1. PdNiAu2Sn6 (P21/c): MACE-MPA-0 (machine-learned potential) bulk modulus B0 56 GPa
2. Sr2GaSiN (P21/m): r2SCAN meta-GGA bulk modulus B0 55 GPa